First-principles data

[r²SCAN+rVV10] C8H8O (P21/c): E_form = -0.1 eV/atom
[r²SCAN] AgSr2Zn3 (No. 69): EFG Vzz (Ag) = 9.47 ×10²¹ V/m², EFG asymmetry parameter η at the Ag site = 0.05